Computed values

At the rev-vdW-DF2 level, Ru(Me-amd)(CO) adsorbed on Ru(0001) (Me-amd: N,N'-dimethylacetamidinate) shows a ruthenium–carbon bond length in the adsorbate of 2.01 angstrom and a carbon–oxygen bond length in the adsorbate of 1.19 angstrom.